{"compound": "reaction [Cu(H2O)6]²⁺ + C7H6N2 ⇌ [Cu(C7H6N2)(H2O)5]²⁺ + H2O in aqueous solution", "system": "ligand, in any protonation state: benzimidazole", "method": "PBE0-D3(BJ)/SMD//B3LYP-D4 with no outer waters", "remark": "the same calculation in ωB97M-V/SMD missed its lab check; the method's mean absolute error on like measurements is 10.0 log units", "base-10 logarithm of the binding constant K at 25 °C": 5.5}
{"compound": "amorphous In-Zn oxide (In:Zn = 2:1)", "system": "In atom (bonded to 5 O; 3.47 Å from the defect) at an O vacancy holding one H (charge +1; as H on metal; the missing O was bonded to 3 In; nearest metals In at 2.0 Å, In at 2.3 Å, In at 3.4 Å, In at 3.6 Å and In at 3.8 Å)", "method": "r2SCAN", "remark": "such values missed their lab check, which had only other elements; a learned potential made the glass", "¹¹⁵In quadrupolar coupling constant C_Q [MHz]": -204, "asymmetry parameter η of the electric field gradient tensor": 0.80}
{"compound": "amorphous In-Ga-O with In:Ga = 1:2", "system": "In atom (bonded to 5 O; to 6 O without the defect; 3.51 Å from the defect) at an O vacancy (charge +2; the missing O was bonded to 2 Ga; nearest metals Ga at 2.2 Å, Ga at 2.7 Å, Ga at 2.9 Å, In at 3.4 Å and In at 3.5 Å)", "method": "r2SCAN", "remark": "not checked against measurements; a learned potential made the glass; without the cell's charged background, about 0.2 eV higher per unit of positive charge; with the core hole its sign may differ", "initial-state In 1s core-level shift (CLS) from the mean In binding energy in the defect-free film [eV]": -0.11, "initial-state In 1s core-level shift (CLS) from the same atom's binding energy in the pristine structure [eV]": 0.11}
{"compound": "amorphous In-Ga-Zn oxide (In:Ga:Zn = 2:1:3)", "system": "Zn atom (bonded to 4 O; 2.73 Å from the defect) at interstitial H (charge -1; as H on metal; nearest metals Zn at 1.7 Å, In at 1.8 Å, Zn at 2.7 Å, Zn at 2.8 Å and Zn at 3.0 Å)", "method": "r2SCAN", "remark": "such values missed their lab check; a learned potential made the glass; usually not the lowest form at this charge; includes a lasting rearrangement of the glass", "C_Q(⁶⁷Zn) [MHz]": 27.9, "asymmetry parameter η of the electric field gradient tensor": 0.32}
{"compound": "Cl-terminated Ge(001)-(2×1)", "system": "reaction Sn (second layer) + Ge (top layer) → Sn (top layer) + Ge (second layer) (direct exchange between the top two layers; the two bonded atoms swap places directly, with no adatom or vacancy to help), periodic surface cell, 2.56 nm²", "method": "rev-vdW-DF2//r²SCAN+rVV10", "remark": "not checked against measurements", "Δ_rE [eV]": -0.21}
{"compound": "unmodified aluminum (111)", "system": "ordered monolayer of the amine C8H19N (R-NH2 → RNH2*, R = octyl), 4.84 × 10¹⁴ molecules/cm², 1 per cell", "method": "BEEF-vdW on rev-vdW-DF2 geometries", "remark": "not checked against measurements; a thicker slab binds a little more weakly", "grafting energy per molecule from the vapour onto the ungrafted surface (favourable when negative) [eV]": -0.84}
{"compound": "thermal ALD of Mo5Si3 on Si-terminated Mo5Si3(110) from MoCl4, then SiH4, then H2", "system": "doses: 10 Pa for 2 s then 100 Pa for 10 s then 100 Pa for 10 s, with 5 s purges", "method": "a mean-field microkinetic model on rev-vdW-DF2 (worse than guessing on published processes)", "remark": "this model missed its lab check; some by-products' volatility is assumed; no growth of Mo5Si3; that may be false, as this functional puts deposition too far uphill", "net areal density of Mo atoms added per cycle at 100 °C [atoms/nm²]": 0.00, "net areal density of Si atoms added per cycle at 100 °C [atoms/nm²]": 0.00, "net areal density of Mo atoms added per cycle at 200 °C [atoms/nm²]": 0.00, "net areal density of Si atoms added per cycle at 200 °C [atoms/nm²]": 0.00}
{"compound": "dissociation of adsorbed Si2H6 into 2 SiH3* on Si-terminated CoSi2(111) precovered with 6.3 CH2CHCH2 nm⁻²", "system": "cell cross-section 1.12 nm^2", "method": "r²SCAN+rVV10//rev-vdW-DF2", "remark": "not checked against measurements; the surface itself rearranges; the layer rearranges into a higher form than its reference, and a lower one may exist; the search may have missed a lower arrangement of the layer", "surface reaction energy ΔE, each adsorbate in its own cell [eV]": 0.92}